Simulation summary

Ta5Mo (space group P4/mmm), (001) surface by DFT (r2SCAN) -> surface energy 2.8 J/m2
(21-30) Sc4Bi3Te surface (space group P63/mmc, #194) by r2SCAN+rVV10 -> surface energy 1.0 J/m2
(101) SrAg surface (space group Pnma, #62) by DFT (r2SCAN) -> surface energy 0.5 J/m2
(0001) Nb4Ru surface (space group R-3m, #166) by DFT (r2SCAN) -> surface energy 2.5 J/m2